First-principles data

[r2SCAN+rVV10 with HSE06 band edges] film of ZrRu(100) on AlGaN₂(010) [wurtzite (10-10)] (remark: this method failed a lab check: a barrier's change between two metals on one substrate): n-type barrier height = 1.31 eV, p-type barrier height = 3.07 eV